Relaxed structures from a DFT study of these cases:
- the reaction Hf* + F* + Htfac(g) → Hf(tfac)* + HF(g) (tfac = trifluoroacetylacetonate) at a top Hf atom (originally bonded to 6 F; already out on the surface, 6.3 Å from its lattice site) on fluorinated monoclinic HfO2(-111), with 18.3 F per nm²
- the reaction Hf(tfac)* + 3 F* → Hf vacancy + HfF3(tfac)(g) (tfac = trifluoroacetylacetonate) at a top Hf atom (originally bonded to 6 F; already out on the surface, 6.3 Å from its lattice site) on fluorinated monoclinic HfO2(-111), with 18.3 F per nm²
- the reaction Hf* + 4 F* → Hf vacancy + HfF4(g) at a top Hf atom (originally bonded to 6 F; already out on the surface, 6.3 Å from its lattice site) on fluorinated monoclinic HfO2(-111), with 18.3 F per nm²
- the reaction Hf* + 4 F* + Htfac(g) → Hf vacancy + HfF3(tfac)(g) + HF(g) (tfac = trifluoroacetylacetonate) at a top Hf atom (originally bonded to 6 F; already out on the surface, 6.3 Å from its lattice site) on fluorinated monoclinic HfO2(-111), with 18.3 F per nm²
- a top Hf atom (originally bonded to 6 F; already out on the surface, 6.3 Å from its lattice site) carrying 1 tfac (the surface has 1 F fewer; tfac = trifluoroacetylacetonate) on fluorinated monoclinic HfO2(-111), with 18.3 F per nm²

They can include metastable forms and reference structures, such as a clean host or a free molecule. Learned potentials proposed many of the starting structures, and made any amorphous part.

A slab (C5F50H4Hf36O50), relaxed in r2SCAN+rVV10 with the first 48 atoms held:
145
Lattice="11.8704 0 0 -4.9449 11.0328 0 0 0 30" pbc="T T F"
F 9.338 1.95 6.002
F 3.736 5.632 6
F -1.868 9.308 6
F 6.496 1.331 6.55
F 0.893 5.012 6.549
F 7.156 8.689 6.55
F 2.478 2.904 6.79
F 8.741 6.584 6.793
F 3.136 10.257 6.793
F -0.059 2.375 6.91
F 6.208 6.051 6.912
F 0.603 9.726 6.913
F 7.902 3.656 7.112
F 2.297 7.333 7.113
F -3.308 11.009 7.113
F 10.588 0.273 7.436
F 4.982 3.952 7.436
F -0.624 7.63 7.437
O 4.238 0.622 7.831
Hf 9.644 2.478 7.787
O -1.368 4.301 7.831
Hf 4.039 6.155 7.787
O 4.898 7.978 7.832
Hf -1.566 9.832 7.787
Hf 6.326 0.195 8.047
Hf 0.721 3.875 8.045
Hf 6.986 7.552 8.046
Hf 3.796 2.488 8.232
Hf -1.809 6.166 8.234
Hf 4.457 9.844 8.233
F 8.348 0.873 8.5
F 2.743 4.551 8.499
F -2.862 8.229 8.502
Hf 0.484 0.349 8.714
Hf 6.749 4.027 8.713
Hf 1.143 7.705 8.713
F 1.806 2.053 8.871
O 5.873 2.157 8.941
F 8.072 5.729 8.873
O 0.267 5.835 8.941
F 2.467 9.407 8.875
O 6.533 9.512 8.942
O -0.677 2.062 9.205
O 5.588 5.74 9.205
O -0.017 9.419 9.206
O 8.494 3.226 9.455
O 2.889 6.904 9.455
O -2.716 10.583 9.456
O 3.81 2.946 10.186
O -1.789 6.601 10.174
O 4.482 10.291 10.184
O 6.603 0.226 10.499
O 0.999 3.84 10.472
O 7.293 7.566 10.502
O 0.23 0.263 10.824
O 6.48 3.93 10.816
O 0.869 7.625 10.772
Hf 5.484 1.979 11.117
Hf -0.083 5.63 11.079
Hf 6.143 9.338 11.126
O 4.182 0.425 11.212
O -1.399 4.075 11.218
O 4.867 7.781 11.22
Hf -0.285 2.32 11.273
Hf 5.99 6.003 11.259
Hf 0.379 9.673 11.312
O 9.645 1.684 11.55
Hf 8.531 3.459 11.496
Hf 2.899 7.145 11.5
Hf -2.673 10.828 11.496
O 4.074 5.379 11.566
O -1.567 9.032 11.599
Hf 8.365 0.129 11.748
Hf -2.829 7.448 11.73
Hf 2.764 3.844 11.77
O 1.763 1.869 12.039
O 8.037 5.508 12.012
O 2.431 9.238 11.961
O 1.663 5.583 12.182
O 7.25 1.911 12.364
O -3.978 9.264 12.371
O 4.388 2.821 12.693
O -1.192 6.353 12.677
O 5.135 10.218 12.711
O 6.13 6.454 13.29
F 0.646 7.834 13.296
O 0.479 10.233 13.318
O -0.245 2.644 13.362
O 8.915 3.671 13.584
O 3.369 7.536 13.579
O -2.382 11.014 13.603
F 6.441 3.861 13.885
O -3.159 7.313 13.861
O 3.06 10.997 13.916
Hf 2.115 9.151 14.048
Hf 1.491 1.767 14.084
O 2.353 3.623 14.056
Hf 7.826 5.482 14.09
F 0.147 0.068 14.329
F 5.592 1.342 14.426
O 4.173 5.216 14.549
Hf -0.8 7.009 14.561
F 6.204 8.747 14.601
Hf -3.486 9.26 14.572
Hf 7.592 2.024 14.728
Hf 4.511 3.288 14.667
F 0.219 4.988 14.717
Hf 5.019 10.681 14.737
Hf 4.888 7.048 14.767
O -1.438 8.862 14.775
O 9.663 1.599 14.963
Hf -1.362 3.394 14.951
Hf -0.698 10.729 15.023
F -2.167 5.454 15.098
F 3.312 1.664 15.253
F 1.322 7.071 15.322
F 3.836 9.07 15.441
Hf 2.233 5.209 15.556
F 0.447 2.405 15.728
F 6.612 6.046 15.681
F 1.01 9.559 15.678
F 8.331 3.619 15.859
F -2.769 10.641 15.943
F 5.973 2.997 16.026
F 8.073 8.312 16.221
F 7.533 0.891 16.265
F 3.419 3.793 16.431
F 3.576 6.65 16.375
F 5.771 10.493 16.491
O -0.853 6.876 16.624
F 4.587 0.169 16.838
O -1.165 3.952 16.915
F 1.367 5.04 17.218
C -1.363 6.859 17.789
C -1.74 4.388 17.957
H -2.302 8.726 17.998
F 9.518 2.114 18.243
H -0.578 8.755 18.324
C -1.822 5.686 18.421
C -1.487 8.172 18.477
C 9.475 3.302 18.837
F 8.195 3.609 19.087
H -2.296 5.814 19.384
H -1.704 8.07 19.537
F 10.112 3.212 20.016

A slab (C5F50H4Hf36O50), relaxed in r2SCAN+rVV10 with the first 48 atoms held:
145
Lattice="11.8704 0 0 -4.9449 11.0328 0 0 0 30" pbc="T T F"
F 9.338 1.95 6.002
F 3.736 5.632 6
F -1.868 9.308 6
F 6.496 1.331 6.55
F 0.893 5.012 6.549
F 7.156 8.689 6.55
F 2.478 2.904 6.79
F 8.741 6.584 6.793
F 3.136 10.257 6.793
F -0.059 2.375 6.91
F 6.208 6.051 6.912
F 0.603 9.726 6.913
F 7.902 3.656 7.112
F 2.297 7.333 7.113
F -3.308 11.009 7.113
F 10.588 0.273 7.436
F 4.982 3.952 7.436
F -0.624 7.63 7.437
O 4.238 0.622 7.831
Hf 9.644 2.478 7.787
O -1.368 4.301 7.831
Hf 4.039 6.155 7.787
O 4.898 7.978 7.832
Hf -1.566 9.832 7.787
Hf 6.326 0.195 8.047
Hf 0.721 3.875 8.045
Hf 6.986 7.552 8.046
Hf 3.796 2.488 8.232
Hf -1.809 6.166 8.234
Hf 4.457 9.844 8.233
F 8.348 0.873 8.5
F 2.743 4.551 8.499
F -2.862 8.229 8.502
Hf 0.484 0.349 8.714
Hf 6.749 4.027 8.713
Hf 1.143 7.705 8.713
F 1.806 2.053 8.871
O 5.873 2.157 8.941
F 8.072 5.729 8.873
O 0.267 5.835 8.941
F 2.467 9.407 8.875
O 6.533 9.512 8.942
O -0.677 2.062 9.205
O 5.588 5.74 9.205
O -0.017 9.419 9.206
O 8.494 3.226 9.455
O 2.889 6.904 9.455
O -2.716 10.583 9.456
O 3.811 2.918 10.164
O -1.791 6.593 10.188
O 4.476 10.265 10.174
O 6.605 0.198 10.474
O 0.99 3.887 10.49
O 7.277 7.568 10.517
O 0.218 0.251 10.816
O 6.475 3.93 10.814
O 0.871 7.609 10.822
Hf 5.508 1.967 11.082
Hf -0.119 5.666 11.139
Hf 6.156 9.336 11.114
O 4.202 0.425 11.241
Hf -0.294 2.317 11.277
O -1.4 4.093 11.281
Hf 5.982 6.007 11.297
O 4.862 7.782 11.264
Hf 0.375 9.674 11.292
O 9.632 1.682 11.507
Hf 8.522 3.454 11.497
O 4.04 5.366 11.544
Hf 2.926 7.145 11.514
O -1.574 9.047 11.547
Hf -2.672 10.836 11.496
Hf 8.368 0.125 11.726
Hf 2.749 3.81 11.704
Hf -2.821 7.469 11.762
O 1.746 1.857 11.991
O 8.037 5.513 11.98
O 2.435 9.204 11.98
O 7.235 1.888 12.324
O 1.655 5.582 12.338
O -3.956 9.273 12.37
O 4.429 2.84 12.627
O -1.187 6.501 12.715
O 5.121 10.24 12.66
O -0.285 2.542 13.347
O 6.046 6.344 13.337
O 0.426 10.008 13.325
O 2.612 0.063 13.602
O 8.855 3.617 13.586
O 3.263 7.379 13.645
O 2.383 3.614 13.834
F 6.41 3.762 13.905
O -3.233 7.288 13.909
F 0.802 7.471 13.881
O 3.03 10.994 13.863
Hf 7.746 5.438 14.039
Hf 1.477 1.782 14.082
Hf 2.135 9.138 14.055
F 0.163 0.038 14.188
F 5.501 1.252 14.336
F -0.01 4.88 14.369
F 6.147 8.699 14.435
Hf 4.439 3.277 14.567
Hf -3.567 9.269 14.591
Hf 7.54 1.95 14.714
Hf 2.039 5.606 14.714
Hf 5.045 10.656 14.674
O 4.131 5.171 14.823
Hf -1.069 6.956 14.771
O -1.526 8.867 14.77
O 9.606 1.532 14.942
Hf -1.41 3.323 14.97
Hf -0.736 10.699 15.036
F -2.312 5.334 15.126
Hf 4.91 7.028 15.083
F 3.243 1.806 15.378
F 3.834 9.146 15.383
F 0.346 2.264 15.699
F 6.664 5.841 15.689
F 0.977 9.462 15.675
F 8.32 3.418 15.925
F -2.811 10.682 15.912
F 5.782 2.916 16.01
F 0.564 6.528 15.958
F 2.955 6.937 16.009
F 7.389 0.801 16.225
F 2.027 4.391 16.205
F 7.884 8.382 16.213
F 5.95 10.494 16.354
F 4.536 0.121 16.843
O -1.692 7.035 16.773
O -1.089 4.057 16.86
F 5.289 7.535 16.865
C -2.117 6.762 17.927
F 9.715 1.947 17.994
C -1.723 4.269 17.953
H -2.18 8.832 18.427
C -2.181 5.45 18.477
H 8.175 7.958 18.622
C 9.982 2.989 18.791
C -2.611 7.892 18.763
F -0.741 2.73 19.436
H 9.231 5.381 19.453
F 9.007 3.083 19.698
H -2.417 7.723 19.821

A slab (C5F50H4Hf36O50), relaxed in r2SCAN+rVV10 with the first 48 atoms held:
145
Lattice="11.8704 0 0 -4.9449 11.0328 0 0 0 30" pbc="T T F"
F 9.338 1.95 6.002
F 3.736 5.632 6
F -1.868 9.308 6
F 6.496 1.331 6.55
F 0.893 5.012 6.549
F 7.156 8.689 6.55
F 2.478 2.904 6.79
F 8.741 6.584 6.793
F 3.136 10.257 6.793
F -0.059 2.375 6.91
F 6.208 6.051 6.912
F 0.603 9.726 6.913
F 7.902 3.656 7.112
F 2.297 7.333 7.113
F -3.308 11.009 7.113
F 10.588 0.273 7.436
F 4.982 3.952 7.436
F -0.624 7.63 7.437
O 4.238 0.622 7.831
Hf 9.644 2.478 7.787
O -1.368 4.301 7.831
Hf 4.039 6.155 7.787
O 4.898 7.978 7.832
Hf -1.566 9.832 7.787
Hf 6.326 0.195 8.047
Hf 0.721 3.875 8.045
Hf 6.986 7.552 8.046
Hf 3.796 2.488 8.232
Hf -1.809 6.166 8.234
Hf 4.457 9.844 8.233
F 8.348 0.873 8.5
F 2.743 4.551 8.499
F -2.862 8.229 8.502
Hf 0.484 0.349 8.714
Hf 6.749 4.027 8.713
Hf 1.143 7.705 8.713
F 1.806 2.053 8.871
O 5.873 2.157 8.941
F 8.072 5.729 8.873
O 0.267 5.835 8.941
F 2.467 9.407 8.875
O 6.533 9.512 8.942
O -0.677 2.062 9.205
O 5.588 5.74 9.205
O -0.017 9.419 9.206
O 8.494 3.226 9.455
O 2.889 6.904 9.455
O -2.716 10.583 9.456
O 3.811 2.919 10.169
O -1.79 6.591 10.189
O 4.477 10.262 10.171
O 6.604 0.207 10.479
O 0.996 3.891 10.504
O 7.279 7.561 10.516
O 0.215 0.248 10.815
O 6.477 3.931 10.817
O 0.87 7.61 10.823
Hf 5.491 1.979 11.103
Hf -0.112 5.666 11.139
Hf 6.163 9.331 11.111
O 4.194 0.424 11.231
Hf -0.291 2.319 11.275
O -1.4 4.095 11.273
Hf 5.981 6.005 11.296
O 4.864 7.783 11.265
Hf 0.372 9.682 11.295
O 9.626 1.682 11.503
Hf 8.527 3.459 11.488
O 4.037 5.372 11.535
Hf 2.926 7.152 11.515
Hf -2.674 10.831 11.498
O -1.57 9.043 11.558
Hf 8.37 0.118 11.709
Hf 2.767 3.808 11.724
Hf -2.819 7.46 11.765
O 1.745 1.85 11.984
O 8.038 5.506 11.991
O 2.423 9.213 11.977
O 7.23 1.892 12.341
O 1.66 5.592 12.354
O -3.956 9.261 12.368
O 5.124 10.235 12.65
O 4.44 2.842 12.657
O -1.185 6.495 12.714
O -0.297 2.541 13.339
O 6.047 6.324 13.335
O 0.438 10.073 13.331
O 2.603 0.052 13.601
O 8.847 3.603 13.578
O 3.254 7.414 13.636
O 2.353 3.607 13.833
O -3.231 7.274 13.915
F 0.786 7.5 13.879
O 3.05 10.991 13.854
Hf 1.462 1.773 14.067
F 6.397 3.716 14.088
Hf 7.728 5.425 14.053
Hf 2.126 9.153 14.06
F 0.164 0.028 14.176
F -0.019 4.874 14.368
F 6.139 8.687 14.421
F 5.498 1.335 14.476
Hf 7.603 1.935 14.613
Hf -3.561 9.259 14.588
Hf 4.371 3.299 14.66
O 4.099 5.219 14.737
Hf 2.03 5.623 14.688
Hf 5.06 10.64 14.665
Hf -1.08 6.957 14.77
O -1.517 8.872 14.761
O 9.635 1.521 14.931
Hf -1.407 3.326 14.979
F -2.317 5.323 15.122
Hf 4.898 7.039 15.087
Hf -0.745 10.716 15.055
F 3.176 1.769 15.384
F 3.826 9.161 15.391
F 0.341 2.275 15.694
F 6.653 5.874 15.695
F 0.978 9.485 15.681
F 8.291 3.406 15.9
F 0.557 6.519 15.949
F -2.825 10.653 15.919
F 2.938 6.953 15.994
F 7.337 0.91 16.199
F 2.091 4.387 16.176
F 7.871 8.366 16.203
F 5.376 3.134 16.292
F 5.968 10.48 16.343
O -1.701 7.028 16.769
F 4.488 0.078 16.879
O -1.108 4.049 16.87
F 5.258 7.538 16.874
C -2.141 6.76 17.92
F 9.673 1.944 17.989
C -1.761 4.264 17.953
H -2.206 8.833 18.407
C -2.223 5.448 18.467
H 8.152 7.955 18.619
C 9.929 2.986 18.789
C -2.632 7.893 18.751
H 9.172 5.381 19.435
F -0.803 2.726 19.451
F 8.942 3.083 19.681
H -2.429 7.731 19.809

A slab (C5F50H4Hf36O50), relaxed in r2SCAN+rVV10 with the first 48 atoms held:
145
Lattice="11.8704 0 0 -4.9449 11.0328 0 0 0 30" pbc="T T F"
F 9.338 1.95 6.002
F 3.736 5.632 6
F -1.868 9.308 6
F 6.496 1.331 6.55
F 0.893 5.012 6.549
F 7.156 8.689 6.55
F 2.478 2.904 6.79
F 8.741 6.584 6.793
F 3.136 10.257 6.793
F -0.059 2.375 6.91
F 6.208 6.051 6.912
F 0.603 9.726 6.913
F 7.902 3.656 7.112
F 2.297 7.333 7.113
F -3.308 11.009 7.113
F 10.588 0.273 7.436
F 4.982 3.952 7.436
F -0.624 7.63 7.437
O 4.238 0.622 7.831
Hf 9.644 2.478 7.787
O -1.368 4.301 7.831
Hf 4.039 6.155 7.787
O 4.898 7.978 7.832
Hf -1.566 9.832 7.787
Hf 6.326 0.195 8.047
Hf 0.721 3.875 8.045
Hf 6.986 7.552 8.046
Hf 3.796 2.488 8.232
Hf -1.809 6.166 8.234
Hf 4.457 9.844 8.233
F 8.348 0.873 8.5
F 2.743 4.551 8.499
F -2.862 8.229 8.502
Hf 0.484 0.349 8.714
Hf 6.749 4.027 8.713
Hf 1.143 7.705 8.713
F 1.806 2.053 8.871
O 5.873 2.157 8.941
F 8.072 5.729 8.873
O 0.267 5.835 8.941
F 2.467 9.407 8.875
O 6.533 9.512 8.942
O -0.677 2.062 9.205
O 5.588 5.74 9.205
O -0.017 9.419 9.206
O 8.494 3.226 9.455
O 2.889 6.904 9.455
O -2.716 10.583 9.456
O 3.815 2.891 10.17
O -1.801 6.595 10.172
O 4.465 10.249 10.197
O 6.622 0.194 10.521
O 0.995 3.883 10.471
O 7.25 7.583 10.496
O 0.208 0.249 10.821
O 6.475 3.911 10.817
O 0.866 7.599 10.812
Hf 5.52 1.961 11.088
Hf -0.13 5.661 11.109
Hf 6.152 9.337 11.127
O -1.399 4.093 11.232
O 4.224 0.414 11.286
Hf -0.301 2.314 11.282
Hf 5.967 5.991 11.289
O 4.861 7.774 11.303
Hf 0.374 9.654 11.305
O 9.627 1.684 11.473
Hf 8.541 3.475 11.515
O 4.006 5.348 11.5
Hf 2.918 7.137 11.494
O -1.587 9.042 11.506
Hf -2.676 10.819 11.506
Hf 2.738 3.797 11.684
Hf -2.856 7.487 11.725
Hf 8.372 0.113 11.776
O 7.995 5.545 11.945
O 1.765 1.855 11.969
O 2.422 9.16 12.011
O 1.61 5.564 12.346
O 7.262 1.896 12.373
O -3.967 9.284 12.368
O 4.453 2.869 12.631
O -1.18 6.535 12.662
O 5.091 10.219 12.724
O -0.228 2.614 13.346
O 5.939 6.163 13.338
O 0.355 9.796 13.36
O 2.651 0.066 13.59
O 9.003 3.892 13.576
O 3.239 7.269 13.607
O 2.406 3.624 13.84
O 8.585 7.291 13.833
O 2.914 10.861 13.881
F 0.123 0.129 14.024
F 6.474 3.691 13.965
Hf 1.518 1.762 14.054
Hf 7.732 5.452 14.051
Hf 2.096 9.014 14.11
F 0.756 7.303 14.153
F 5.453 1.148 14.27
O 9.465 1.532 14.257
F 6.153 8.481 14.28
F -0.161 4.95 14.503
Hf 4.47 3.273 14.565
Hf 1.984 5.565 14.624
Hf 7.463 1.806 14.668
Hf -1.282 6.917 14.684
Hf -3.741 9.242 14.748
Hf 5.045 10.716 14.685
O -1.667 8.838 14.915
Hf 10.429 3.173 15.008
O 4.024 5.123 15.016
Hf 4.849 6.97 15.047
Hf -0.788 10.616 15.034
F 3.935 9.091 15.305
F 3.257 1.842 15.373
F 9.326 5.52 15.482
F 0.518 2.353 15.684
F 6.576 5.789 15.684
F 0.984 9.514 15.713
F 8.411 3.181 15.874
F 2.643 7.083 15.879
F -2.925 10.756 15.886
F 5.797 2.757 15.995
F 6.492 10.044 15.978
F 7.567 0.679 16.212
F 8.067 8.045 16.23
F 1.696 4.653 16.271
O 10.278 1.308 16.447
F -0.325 6.814 16.354
F 4.462 0.138 16.821
O -1.07 3.981 16.869
F 5.121 7.435 16.86
F 4.464 10.188 17.648
C 10.455 1.282 17.719
C -0.814 3.639 18.062
C 5.218 10.978 18.421
C -1.006 2.321 18.521
H 0.638 5.053 18.566
F 6.352 10.337 18.716
H -0.994 5.57 18.899
C -0.323 4.711 18.961
F 9.499 0.15 19.565
H -0.877 2.12 19.574
H -0.212 4.38 19.989

A slab (C5F50H4Hf36O50), relaxed in r2SCAN+rVV10 with the first 48 atoms held:
145
Lattice="11.8704 0 0 -4.9449 11.0328 0 0 0 30" pbc="T T F"
F 9.338 1.95 6.002
F 3.736 5.632 6
F -1.868 9.308 6
F 6.496 1.331 6.55
F 0.893 5.012 6.549
F 7.156 8.689 6.55
F 2.478 2.904 6.79
F 8.741 6.584 6.793
F 3.136 10.257 6.793
F -0.059 2.375 6.91
F 6.208 6.051 6.912
F 0.603 9.726 6.913
F 7.902 3.656 7.112
F 2.297 7.333 7.113
F -3.308 11.009 7.113
F 10.588 0.273 7.436
F 4.982 3.952 7.436
F -0.624 7.63 7.437
O 4.238 0.622 7.831
Hf 9.644 2.478 7.787
O -1.368 4.301 7.831
Hf 4.039 6.155 7.787
O 4.898 7.978 7.832
Hf -1.566 9.832 7.787
Hf 6.326 0.195 8.047
Hf 0.721 3.875 8.045
Hf 6.986 7.552 8.046
Hf 3.796 2.488 8.232
Hf -1.809 6.166 8.234
Hf 4.457 9.844 8.233
F 8.348 0.873 8.5
F 2.743 4.551 8.499
F -2.862 8.229 8.502
Hf 0.484 0.349 8.714
Hf 6.749 4.027 8.713
Hf 1.143 7.705 8.713
F 1.806 2.053 8.871
O 5.873 2.157 8.941
F 8.072 5.729 8.873
O 0.267 5.835 8.941
F 2.467 9.407 8.875
O 6.533 9.512 8.942
O -0.677 2.062 9.205
O 5.588 5.74 9.205
O -0.017 9.419 9.206
O 8.494 3.226 9.455
O 2.889 6.904 9.455
O -2.716 10.583 9.456
O 3.785 2.917 10.191
O -1.798 6.562 10.177
O 4.483 10.297 10.161
O 6.584 0.207 10.471
O 0.997 3.843 10.505
O 7.281 7.556 10.477
O 0.215 0.257 10.806
O 6.484 3.947 10.813
O 0.868 7.617 10.814
Hf 5.456 2.005 11.112
Hf -0.071 5.64 11.105
Hf 6.158 9.313 11.073
O 4.872 7.772 11.19
O 4.196 0.42 11.272
Hf -0.269 2.301 11.257
O -1.373 4.082 11.333
Hf 5.968 5.989 11.285
Hf 0.362 9.673 11.296
Hf 8.543 3.499 11.521
Hf 2.922 7.129 11.502
O -1.586 9.038 11.539
Hf -2.678 10.849 11.501
O 9.647 1.691 11.588
O 4.044 5.355 11.553
Hf 8.34 0.127 11.682
Hf -2.847 7.458 11.72
Hf 2.761 3.788 11.842
O 8.009 5.542 12.026
O 2.412 9.236 11.965
O 1.75 1.831 12.074
O 7.224 1.913 12.277
O 1.669 5.586 12.264
O -3.98 9.259 12.326
O -1.155 6.541 12.639
O 5.098 10.188 12.619
O 4.459 2.851 12.705
F -0.246 2.476 13.346
O 5.954 6.301 13.355
O 0.437 9.971 13.367
O 3.438 7.542 13.519
O 8.709 3.66 13.625
O -2.293 10.882 13.606
O 8.042 0.021 13.872
O -3.222 7.324 13.874
O 2.328 3.626 14.006
Hf 7.666 5.379 14.123
F 0.89 7.411 14.051
Hf 2.186 9.126 14.056
O 0.19 0.006 14.301
Hf 1.45 1.632 14.256
F -0.032 4.966 14.323
Hf 7.679 2.099 14.446
O 6.431 3.768 14.537
F 6.183 8.7 14.49
Hf -3.5 9.335 14.476
Hf 5.179 10.694 14.535
F 5.668 1.282 14.623
Hf -1.175 6.799 14.607
Hf 4.487 3.339 14.775
F 9.742 1.586 14.871
Hf 4.811 7.037 14.937
O 3.962 5.255 14.989
O -1.483 8.744 15.025
Hf 1.822 5.445 15.064
Hf -0.663 10.621 15.085
F 3.35 1.611 15.175
F 3.927 9.207 15.337
F 9.339 5.526 15.457
F 6.634 6.176 15.731
F 1.163 9.621 15.721
F 0.719 2.202 15.914
F 2.722 7.154 15.87
F -2.751 10.693 15.933
F 0.155 6.488 16.141
F 7.657 1.913 16.339
F 7.741 8.678 16.354
F 5.674 10.469 16.587
F 4.72 3.111 16.659
F 1.877 4.501 16.671
F 4.554 0.032 16.926
F 5.216 7.752 16.921
Hf 6.386 9.108 17.958
F -1.976 6.479 18.112
H 3.291 1.297 18.201
H 1.643 1.95 18.478
O -4.35 10.744 18.49
C -3.103 10.884 18.72
C 2.382 1.223 18.804
O 7.859 8.136 18.938
C -2.263 9.752 18.916
C -2.761 8.483 19.007
H -1.2 9.912 19.012
C -1.835 7.286 19.18
F -0.554 7.639 19.27
F 5.113 9.204 19.339
H 2.682 1.428 19.837
F -2.162 6.585 20.27

A slab (C5F50H4Hf36O50), relaxed in r2SCAN+rVV10 with the first 48 atoms held:
145
Lattice="11.8704 0 0 -4.9449 11.0328 0 0 0 30" pbc="T T F"
F 9.338 1.95 6.002
F 3.736 5.632 6
F -1.868 9.308 6
F 6.496 1.331 6.55
F 0.893 5.012 6.549
F 7.156 8.689 6.55
F 2.478 2.904 6.79
F 8.741 6.584 6.793
F 3.136 10.257 6.793
F -0.059 2.375 6.91
F 6.208 6.051 6.912
F 0.603 9.726 6.913
F 7.902 3.656 7.112
F 2.297 7.333 7.113
F -3.308 11.009 7.113
F 10.588 0.273 7.436
F 4.982 3.952 7.436
F -0.624 7.63 7.437
O 4.238 0.622 7.831
Hf 9.644 2.478 7.787
O -1.368 4.301 7.831
Hf 4.039 6.155 7.787
O 4.898 7.978 7.832
Hf -1.566 9.832 7.787
Hf 6.326 0.195 8.047
Hf 0.721 3.875 8.045
Hf 6.986 7.552 8.046
Hf 3.796 2.488 8.232
Hf -1.809 6.166 8.234
Hf 4.457 9.844 8.233
F 8.348 0.873 8.5
F 2.743 4.551 8.499
F -2.862 8.229 8.502
Hf 0.484 0.349 8.714
Hf 6.749 4.027 8.713
Hf 1.143 7.705 8.713
F 1.806 2.053 8.871
O 5.873 2.157 8.941
F 8.072 5.729 8.873
O 0.267 5.835 8.941
F 2.467 9.407 8.875
O 6.533 9.512 8.942
O -0.677 2.062 9.205
O 5.588 5.74 9.205
O -0.017 9.419 9.206
O 8.494 3.226 9.455
O 2.889 6.904 9.455
O -2.716 10.583 9.456
O 3.785 2.918 10.19
O -1.786 6.571 10.173
O 4.49 10.312 10.151
O 6.578 0.207 10.465
O 1.006 3.85 10.515
O 7.278 7.556 10.472
O 0.215 0.261 10.802
O 6.478 3.948 10.811
O 0.874 7.617 10.815
Hf 5.453 2.008 11.113
Hf -0.066 5.644 11.111
Hf 6.153 9.313 11.069
O 4.868 7.77 11.171
O 4.193 0.418 11.287
Hf -0.267 2.305 11.257
O -1.377 4.09 11.299
Hf 5.97 5.994 11.292
Hf 0.372 9.671 11.282
Hf 8.543 3.511 11.517
Hf 2.931 7.132 11.51
Hf -2.68 10.853 11.501
O 9.659 1.695 11.617
O 4.049 5.353 11.567
O -1.577 9.051 11.562
Hf 8.343 0.134 11.67
Hf -2.841 7.456 11.705
Hf 2.765 3.788 11.842
O 8.007 5.542 12.012
O 2.43 9.235 11.955
O 1.754 1.827 12.074
O 7.225 1.921 12.262
O 1.671 5.592 12.294
O -3.965 9.264 12.295
O -1.14 6.551 12.636
O 5.055 10.144 12.6
O 4.441 2.826 12.71
F -0.221 2.613 13.325
O 0.481 9.988 13.339
O 5.98 6.369 13.36
O 3.432 7.522 13.54
O 8.712 3.683 13.622
O -2.306 10.906 13.704
O -3.213 7.32 13.826
O 8.051 0.057 13.854
O 2.341 3.639 14.003
F 0.896 7.463 14.049
Hf 2.236 9.143 14.046
O 0.165 0.08 14.069
Hf 7.657 5.39 14.124
Hf 1.419 1.68 14.249
F -0.027 5.017 14.336
Hf 7.677 2.123 14.427
Hf -3.525 9.319 14.433
O 6.402 3.766 14.457
F 6.235 8.756 14.476
Hf 5.201 10.753 14.496
F 5.648 1.3 14.639
Hf -1.182 6.835 14.607
Hf 4.459 3.347 14.785
F 9.745 1.635 14.854
O 3.979 5.277 14.984
Hf 1.853 5.526 14.989
Hf 4.85 7.071 14.997
O -1.507 8.806 14.979
Hf -0.613 10.64 14.992
F 3.284 1.589 15.262
F 3.958 9.244 15.298
F 9.332 5.564 15.457
F 6.563 6.042 15.749
F 1.212 9.721 15.7
F 0.625 2.193 15.899
F 2.765 7.188 15.9
F 0.154 6.567 16.125
F -3.418 10.498 16.124
F 7.929 8.179 16.21
F 7.644 1.962 16.32
F 5.804 10.493 16.468
F 1.846 4.542 16.582
F 4.766 3.106 16.65
F 5.424 7.945 16.806
F -0.7 10.846 16.881
Hf 6.985 9.277 17.691
H 0.979 2.694 18.235
F -0.402 8.456 18.37
O -3.014 9.033 18.509
O 0.274 0.085 18.557
C 1.273 0.767 18.988
C -2.183 9.881 18.985
C 2.528 0.185 19.218
C 1.036 2.211 19.218
F 6.199 8.547 19.231
C -0.839 9.247 19.352
H 3.338 0.8 19.575
F 0.098 10.155 19.623
H 0.07 2.358 19.701
H 1.834 2.675 19.791
F -1.008 8.484 20.449
